crystal & functional & distance between the nearest niobium and oxygen atoms [angstrom] & distance between the nearest neodymium and oxygen atoms [angstrom] & distance between the nearest cesium and oxygen atoms [angstrom] \\
\hline
polar Dion–Jacobson phase Nb$_{2}$NdCsO$_{7}$ & r2SCAN & 1.76 & 2.35 & 3.00 \\